crystal & symmetry & case & theory & adsorption energy of N by RPBE [eV] & adsorption energy of O by RPBE [eV] & adsorption energy of N less that of O by RPBE [eV] \\
\hline
orthorhombic Mo₂OsIrN (100) surface & Pmma, #51 & slab: large & RPBE & -0.54 & 0.24 & -0.78 \\